* baddeleyite-type hafnium oxide, C(i), net spin 0 μB at charge +2 and 1 μB at charge +1: HISS (remark: such barriers missed their lab check, and real ones can be far lower) Marcus capture barrier (electron capture at charge +2) 0.10 eV